Crystal & Theory & Remark & Result \\
\hline
I41/a BaMoO4(101) on Fm-3m PbF2(111) & r2SCAN+rVV10 & - & ideal work of separation 0.491 J m⁻²; shortest film–substrate distance 2.50 Å; interface dipole barrier -0.960 eV \\
P42/mnm IrO2(110) on R-3m GeSb2Te4(0001) & r2SCAN+rVV10 & this method failed a lab check: work of separation & ideal work of separation 0.886 J m⁻² \\